Simulation summary

[HSE06 (relaxed in HSE06)] nitrogen substituting for oxygen in amorphous InGaZnO4 generated with a cooling rate of 3 K/ps, O site, original bond lengths 1.99 Å (Zn), 2.03 Å (In), 2.05 Å (In), Fermi energy at the CBM, relative to ½N2 and ½O2 (remark: a learned potential made the glass; not checked against measurements, and a related check on crystals missed; one site in one model): energy required to form the defect in charge state +1 = 5.78 eV, energy required to form the defect in charge state 0 = 4.63 eV, energy required to form the defect in charge state -1 = 3.76 eV